First-principles data

1. Hf0.5Zr0.5O2:Zn (Pca2₁, 3.12% cation-site substitution, 1.56% of O sites vacant for charge balance), coherent with the (111) plane of the polar phase at -2% biaxial strain, in its own most stable orientation, one SQS supercell (Zr16Hf15ZnO63): r2SCAN+rVV10 volume per cation site 32.81 Å³, mean in-plane stress (positive if tensile) -7.7 GPa
2. Al at the coincidence interface of Rh(111) with β-Si3N4(0001), one solute atom per 1.56 nm², matched at 25:3 surface cells, rotated by 30°, Si3N4 strained by 2% and 2%: RPBE (remark: the same calculation in r2SCAN missed its lab check; an idealized interface, with no sites tried inside the Si3N4; the fracture surfaces are metastable; includes a transfer of charge that parted faces wouldn't have) Rice-Wang change in the work of separation per solute atom (negative if embrittling) (solute on the Si3N4 fracture surface) 1.16 eV
3. the reaction Al(N(CH3)2)(Cp)* → Al(Cp)* + N(CH3)2* on Al-terminated Ni2Al3(10-11): harmonic transition-state theory on rev-vdW-DF2 (remark: this method missed its lab check on barriers) log10 of the forward rate constant in s⁻¹ (200 °C) 6.2, log10 of the forward rate constant in s⁻¹ (300 °C) 7.7, log10 of the forward rate constant in s⁻¹ (400 °C) 8.8, log10 of the backward rate constant in s⁻¹ (300 °C, per site at unit coverages) 6.5
4. monoclinic hafnium(IV) oxide [P2_1/c], silicon–scandium defect pair (Si_Hf–Sc_Hf), charge 0, spin 1/2, about C1 symmetry, nucleus: Hf with 7 O at 2.05 to 2.24 Å, 3.1 Å from the atom with the most spin: DD-PBE0 on HSE06 geometries (remark: a lower, rearranged state exists; the isotropic part lacks core polarization) isotropic ¹⁷⁷Hf hyperfine coupling a -8.64 MHz, axial ¹⁷⁷Hf hyperfine coupling b (A∥ = a + 2b) -0.42 MHz